* HfGeSi2O8 (Pm): MACE-MPA-0 (machine-learned potential) formation energy from the elements -2.66 eV per atom
* RbPbBr3 (R-3c): DD-RSH-CAM computed electronic band gap 3.68 eV
* 36H-silicon carbide, -2.25% equibiaxial strain in (0001), other strain components zero: DFT-PBEsol strain energy 20.95 meV atom⁻¹, avg. in-plane stress (+ = tension) -15.14 GPa
* Sn2Ru4LuLa3 (No. 38), with the lattice vectors of La3LuNi4Sn2: SOGGA computed electronic band gap 0.00 eV